Calculated properties

PET-OMat-S (machine-learned potential) predicts that a neutral Y-on-Zn antisite in YSc2Zn (P4/mmm) (32-atom cell, from the pure elements) has an E_form of 1.70 eV.

PBEsol predicts that a neutral V_La center in FeLa2BaS5 (I4/mcm, No. 140) (36-atom cell, from the pure elements) (remark: doubtful: it relaxed to a cell whose proportions differ from the given one's by over 8%) has an E_form of 5.72 eV.